compound	symmetry	method	E(VB) − E(VB−1) [eV]
NaBaInSe3	Cmcm	r²SCAN+rVV10	0.00
La2ZrN2Se2	I4/mmm	r2SCAN	0.00
CsN3O4	Pca2_1	r2SCAN	0.00
KNaTl2O2	Cm	r2SCAN	0.89
MgZn2WO6	R3	r2SCAN	0.00
Rb2SnSe2S	P-1	r²SCAN+rVV10	0.00
K2AgRhCl6	P-3m1	r²SCAN+rVV10	0.05
ordered KTe0.5Se1.5	P2_1/c	r²SCAN+rVV10	0.00
LaSe2F	P-1	r2SCAN	0.51
2H-MoSeS	P63mc	r²SCAN+rVV10	0.33
Ag2CrO4	Fddd	r2SCAN	0.07
TlThTe2Br	P21/m	r²SCAN+rVV10	0.09